First-principles data

r2SCAN+rVV10 run on hexagonal LaSrLiAs2 (P6_3mc) (remark: the crystal is unstable) finished: energy to give off solid As = 3.49 eV per As atom